We ran diffusion Monte Carlo on cohesion (with LDA's fixed nodes, against r2SCAN+rVV10) on BeB7 [C2/m] and found that its diffusion Monte Carlo correction to the cohesive energy is -0.35 eV/atom.
We ran diffusion Monte Carlo on cohesion (with LDA's fixed nodes, against r2SCAN) on monoclinic LaAsO3 [P21/m, No. 11] and found that its diffusion Monte Carlo correction to the cohesive energy is 0.16 eV/atom.
We ran diffusion Monte Carlo on cohesion (with LDA's fixed nodes, against r2SCAN) on rhombohedral BaAl2O7B2 [R32, No. 155] and found that its diffusion Monte Carlo correction to the cohesive energy is -0.07 eV/atom.
When BeAl2O4 [Pnma] is calculated with diffusion Monte Carlo on cohesion (with LDA's fixed nodes, against r2SCAN), the diffusion Monte Carlo correction to the cohesive energy is -0.03 eV/atom.
We ran diffusion Monte Carlo on cohesion (with LDA's fixed nodes, against r2SCAN+rVV10) on zincblende BP [F-43m, No. 216] and found that its diffusion Monte Carlo correction to the cohesive energy is -0.23 eV/atom.
When cubic Cs2SeF6 [Fm-3m, No. 225] is calculated with diffusion Monte Carlo on cohesion (with LDA's fixed nodes, against r2SCAN), the diffusion Monte Carlo correction to the cohesive energy is -0.18 eV/atom.
We ran diffusion Monte Carlo on cohesion (with LDA's fixed nodes, against r2SCAN) on rhombohedral ScNaSe2 [R-3m, No. 166] and found that its diffusion Monte Carlo correction to the cohesive energy is -0.07 eV/atom.
We ran diffusion Monte Carlo on cohesion (with LDA's fixed nodes, against r2SCAN) on monoclinic AlLiSi4O10 [P2/c, No. 13] and found that its diffusion Monte Carlo correction to the cohesive energy is 0.06 eV/atom.